Computed values

orthorhombic Y₆Fe₂Au (Immm) | DFT-r2SCAN | mean Bader basin volume (Y) 21.5 Å³ | mean Bader basin volume (Fe) 27.9 Å³ | mean Bader basin volume (Au) 42.3 Å³
monoclinic Cs₃CeY₂Te₆ (C2/m) | r2SCAN+rVV10 | mean Bader basin volume (Cs) 40.2 Å³ | mean Bader basin volume (Ce) 23.0 Å³ | mean Bader basin volume (Y) 16.9 Å³ | mean Bader basin volume (Te) 50.3 Å³
monoclinic Ba₂(PO₄)Br (P2₁/c) | DFT-r2SCAN | mean Bader basin volume (Ba) 26.3 Å³ | mean Bader basin volume (P) 2.8 Å³ | mean Bader basin volume (O) 16.4 Å³ | mean Bader basin volume (Br) 46.5 Å³
orthorhombic Sr₂Zn (Pnma) | DFT-r2SCAN | mean Bader basin volume (Sr) 27.1 Å³ | mean Bader basin volume (Zn) 58.0 Å³
triclinic Er₆CoBr₁₀ (P-1) | r2SCAN+rVV10 | mean Bader basin volume (Er) 16.6 Å³ | mean Bader basin volume (Co) 27.8 Å³ | mean Bader basin volume (Br) 36.5 Å³
tetragonal CaBi (P4/mmm) | r2SCAN+rVV10 | mean Bader basin volume (Ca) 15.6 Å³ | mean Bader basin volume (Bi) 44.8 Å³
monoclinic Hg₄NiF₁₀ (C2/m) | r2SCAN+U | mean Bader basin volume (Hg) 17.2 Å³ | mean Bader basin volume (Ni) 9.6 Å³ | mean Bader basin volume (F) 12.5 Å³
monoclinic Y₃Al₄Ge₂ (C2/m) | DFT-r2SCAN | mean Bader basin volume (Y) 17.1 Å³ | mean Bader basin volume (Al) 15.6 Å³ | mean Bader basin volume (Ge) 32.6 Å³
monoclinic La₄Cu₂In₅ (P2/m) | DFT-r2SCAN | mean Bader basin volume (La) 24.7 Å³ | mean Bader basin volume (Cu) 21.4 Å³ | mean Bader basin volume (In) 31.5 Å³
monoclinic Ca₂PtAu₂ (C2/m) | DFT-r2SCAN | mean Bader basin volume (Ca) 13.9 Å³ | mean Bader basin volume (Pt) 27.1 Å³ | mean Bader basin volume (Au) 29.9 Å³
cubic YCo₃C (Pm-3m) | DFT-r2SCAN | mean Bader basin volume (Y) 13.2 Å³ | mean Bader basin volume (Co) 12.9 Å³ | mean Bader basin volume (C) 9.7 Å³
orthorhombic C₆HCl₆N (Pbcm) | r2SCAN+rVV10 | mean Bader basin volume (C) 8.6 Å³ | mean Bader basin volume (H) 4.8 Å³ | mean Bader basin volume (N) 15.3 Å³ | mean Bader basin volume (Cl) 28.3 Å³
monoclinic Tl₂TeI₈ (C2/m) | r2SCAN+rVV10 | mean Bader basin volume (Tl) 29.6 Å³ | mean Bader basin volume (Te) 23.3 Å³ | mean Bader basin volume (I) 48.2 Å³
Pd6Cu5S (Immm) | DFT-r2SCAN | mean Bader basin volume (Pd) 15.3 Å³ | mean Bader basin volume (Cu) 11.2 Å³ | mean Bader basin volume (S) 13.5 Å³
monoclinic C₅H₅Br₃GaN (P2₁/c) | r2SCAN+rVV10 | mean Bader basin volume (N) 13.1 Å³ | mean Bader basin volume (H) 6.3 Å³ | mean Bader basin volume (Ga) 11.8 Å³ | mean Bader basin volume (C) 11.2 Å³ | mean Bader basin volume (Br) 40.7 Å³
monoclinic La₂FeN₃ (C2/c) | DFT-r2SCAN | mean Bader basin volume (La) 19.0 Å³ | mean Bader basin volume (Fe) 9.7 Å³ | mean Bader basin volume (N) 14.4 Å³
monoclinic (VO)₂(SeO₃)₂·5H₂O (C2/c) | r2SCAN+U+rVV10 | mean Bader basin volume (V) 7.2 Å³ | mean Bader basin volume (H) 1.7 Å³ | mean Bader basin volume (Se) 14.3 Å³ | mean Bader basin volume (O) 15.8 Å³
BaLa3Ru (C2/m) | DFT-r2SCAN | mean Bader basin volume (Ba) 42.0 Å³ | mean Bader basin volume (La) 40.2 Å³ | mean Bader basin volume (Ru) 34.1 Å³
Ag13Al2 (P-1) | DFT-r2SCAN | mean Bader basin volume (Ag) 17.7 Å³ | mean Bader basin volume (Al) 12.0 Å³
monoclinic BaCa₂MnCl₈ (P2/m) | r2SCAN+U+rVV10 | mean Bader basin volume (Ba) 26.9 Å³ | mean Bader basin volume (Ca) 13.5 Å³ | mean Bader basin volume (Mn) 11.6 Å³ | mean Bader basin volume (Cl) 33.4 Å³
TaVSi (P4/nmm) | DFT-r2SCAN | mean Bader basin volume (Ta) 15.3 Å³ | mean Bader basin volume (V) 10.7 Å³ | mean Bader basin volume (Si) 17.5 Å³
tetragonal CeNiP₂ (I-4m2) | DFT-r2SCAN | mean Bader basin volume (Ce) 18.3 Å³ | mean Bader basin volume (Ni) 12.1 Å³ | mean Bader basin volume (P) 19.0 Å³
tetragonal ThZn₄Ga₃ (P4/mmm) | DFT-r2SCAN | mean Bader basin volume (Th) 24.0 Å³ | mean Bader basin volume (Zn) 16.2 Å³ | mean Bader basin volume (Ga) 18.5 Å³
Sm2PdGa12 (P4/nbm) | DFT-r2SCAN | mean Bader basin volume (Sm) 20.0 Å³ | mean Bader basin volume (Pd) 19.4 Å³ | mean Bader basin volume (Ga) 18.5 Å³